Q: What does hybrid DFT (HSE06) give for C₁₇H₁₄Cl₂N₂O₂ in No. 2?
A: The theoretical bandgap is 2.0 eV.

Q: What does hybrid DFT (HSE06) give for RuKBr₆ in No. 216?
A: The theoretical bandgap is 0.7 eV.

Task: estimate the hybrid DFT (HSE06) result for CuBaLiF₆ in No. 149.
Answer: theoretical bandgap 4.2 eV

Task: estimate the hybrid DFT (HSE06) result for BiAgBa in No. 194.
Answer: theoretical bandgap 0.0 eV

Q: What does hybrid DFT (HSE06) give for Ru₂SrRb₂O₇ in No. 139?
A: The theoretical bandgap is 1.8 eV.

Task: estimate the r²SCAN+U result for K2MnGeF6 in R-3.
Answer: theoretical bandgap 3.7 eV

Task: estimate the hybrid DFT (HSE06) result for BeLiB₁₄ in No. 74.
Answer: theoretical bandgap 0.0 eV

Q: What does hybrid DFT (HSE06) give for Rb2MgNp2Se6 in C2/m?
A: The theoretical bandgap is 2.5 eV.

Measurements on PbS (Fm-3m) find a band gap of 0.41 eV (cubic, 298 K).
Q: What does hybrid DFT (HSE06) give for galena (lead sulfide) in No. 225?
A: The theoretical bandgap is 0.8 eV.

Task: estimate the GW (G0W0@r²SCAN) result for TiGeO₄ in No. 65.
Answer: theoretical bandgap 3.2 eV

Task: estimate the hybrid DFT (HSE06) result for Fr₂TeCl₄ in No. 139.
Answer: theoretical bandgap 3.2 eV

Task: estimate the DFT (r2SCAN) result for SnZnIr₂ in No. 139.
Answer: theoretical bandgap 0.0 eV

Q: What does DFT (r2SCAN) give for Co₃FeSc₂ in No. 166?
A: The theoretical bandgap is 0.0 eV.

Task: estimate the hybrid DFT (HSE06) result for Ga₆Ca₅O₁₄ in No. 36.
Answer: theoretical bandgap 4.9 eV

Task: estimate the r²SCAN+rVV10 result for C3H10ClN3S in P-1.
Answer: theoretical bandgap 5.0 eV

Q: What does hybrid DFT (HSE06) give for C₂₈H₃₇N₃O₉ in No. 1?
A: The theoretical bandgap is 3.0 eV.